Simulation summary

According to HSEsol, orthorhombic Gd2ZrO5(001) surface in Cmcm, No. 63 (16.3 Å film) has a calculated band gap of 4.0 eV. According to PBEsol, a neutral vacant Zn site (site 1 of 2) in triclinic HgZnSe2 in P1, No. 1 (32-atom cell, from the pure elements) has a defect formation energy of 2.7 eV. At the LDA level, orthorhombic Sc4CSe3 in Cmmm, No. 65 shows a volume of 17 Å³ per atom. According to OFR2, orthorhombic Au2Sn2Sb in Cmc21, No. 36 has a density of states within about 0.4 eV of the Fermi level of 0.404 states/eV per atom. At the HISS level, monoclinic HfV2O6 in C2/m, No. 12 shows a calculated band gap of 4.0 eV. At the DD-PBE0 level, an In-on-Zn substitution (site 3 of 6) in trigonal Mg2Zn6S7Se in P3m1, No. 156 (1 in 18) shows a calculated widest gap near the Fermi level of 2.130 eV and a calculated gap between filled and empty levels of 0.000 eV. At the r2SCAN level, a neutral Y-on-Mg antisite in hexagonal MgY2N in P63/mmc, No. 194 (32-atom cell, from the pure elements) shows a defect formation energy of -0.1 eV. According to optB88-vdW, a Lu-on-Sr substitution in orthorhombic Sr2SnO4 in Cmce, No. 64 (1 in 8) (remark: doubtful: it includes the strain energy of another functional's geometry) has a substitution energy of 0.1 eV. At the HSE06 level, the neutral Cu self-interstitial in tetragonal CaMg2Cu2 in I4/mmm, No. 139 (25-atom cell) shows a density of states within about 0.4 eV of the Fermi level of 0.383 states/eV per atom. At the vdW-DF-cx level, a neutral vacant Zr site in monoclinic Zr2TiGeO8 in C2/m, No. 12 (36-atom cell) shows a net spin moment of the cell of 1.918 μB and a largest spin moment on one atom of 0.465 μB. At the MS-B86bl level, AlB2-type TiB2 shows a density of states within about 0.4 eV of the Fermi level of 0.141 states/eV per atom. According to r2SCAN, tetragonal Hf4TiZn5(110) surface in P4/mmm, No. 123 (4.6 Å film) (remark: doubtful: the cell's symmetry or starting geometry may have kept it from a lower structure) has a surface energy of 2.0 J/m².